First-principles data

La2Zr3Ge4 [P21/c, monoclinic] / r²SCAN / total magnetic moment per atom 0.10 μB per atom
NiAuSe2 [P21/m, monoclinic] / r²SCAN / total magnetic moment per atom 0.00 μB per atom
CuZn2F6 [P21/c] / r²SCAN / total magnetic moment per atom 0.11 μB per atom
V3OF11 [P21] / r²SCAN+U+rVV10 / total magnetic moment per atom 0.07 μB per atom
AgCo(SO4)2 [C2/m, monoclinic] / r²SCAN+U / total magnetic moment per atom 0.00 μB per atom
U2PH2Se [P-3m1, trigonal] / r²SCAN / total magnetic moment per atom 0.00 μB per atom
CsAg4Mn3Cl12 [R32] / r²SCAN+U+rVV10 / total magnetic moment per atom 0.70 μB per atom
CoPt2S4 [Imma, orthorhombic] / r²SCAN / total magnetic moment per atom 0.00 μB per atom